crystal	system	functional	remark	result
wurtzite GaN with Sc on 50% of the cation sites	stress-free, one quasi-random Ga24Sc24N48 cell, single domain	r2SCAN	not checked against measurements	elastic stiffness constant C11 264 GPa; elastic stiffness constant C12 145 GPa; elastic stiffness constant C13 127 GPa; elastic stiffness constant C33 157 GPa; elastic stiffness constant C44 82 GPa
SiBr2Cl2 adsorbed on the (110) facet of Mo5Si3 with Si as the terminating layer	-	detailed balance with unit sticking on rev-vdW-DF2	this method missed its lab check on binding energies	log₁₀ of the desorption rate coefficient in s⁻¹ at 200 °C 12.6; log₁₀ of the desorption rate coefficient in s⁻¹ at 300 °C 13.2; log₁₀ of the desorption rate coefficient in s⁻¹ at 400 °C 13.7
(La,Y):ZrO2, tetragonal P42/nmc, 6.25% La plus 6.25% Y cation-site substitution with compensating vacancies on 3.12% of O sites	zero pressure, one Zr28La2Y2O62 SQS	r2SCAN	not checked against measurements	shortest axis of the pseudocubic unit cell 5.149 Å; intermediate pseudocubic lattice parameter 5.152 Å; longest edge of the pseudocubic cell 5.216 Å
YF3(010)	ligand transfer F* + Hhfac → hfac* + HF, which hands hfac to a top Y atom (originally bonded to 8 F), 1.66 nm² cell	rev-vdW-DF2//r²SCAN+rVV10	not checked against measurements; the product has a lower form	net reaction energy including product desorption, relative to the separated reactants 0.33 eV; desorption energy (E_des) of the gas-phase product 0.74 eV